Calculated properties

2H-tantalum disulfide, Pb_Ta center, 1/8 substitution by rev-vdW-DF2 (remark: doubtful: it includes the strain energy of another functional's geometry) → substitutional energy 5.7 eV